Formula  Functional  Zero-phonon line [eV]  Huang-Rhys factor S  Stark dipole along z [D]
VV⁰ (Sn+Sn+Sn cap) in 3C-SiC at strain ε = (+2, +2, +2)%  Ours   (PBE)  1.233  0.892  -4.18